Computed values

## orthorhombic IrNi4La (Cmmm, No. 65)
r²SCAN results
interband ε2 (3 eV): 14
interband ε2 (5 eV): 7.3

## Pr2Zn5Pb (Cmcm)
r²SCAN results
interband ε2 (0.5 eV): 64
interband ε2 (0.75 eV): 43
interband ε2 (1 eV): 34
interband ε2 (1.25 eV): 30
interband ε2 (1.5 eV): 27
interband ε2 (2 eV): 18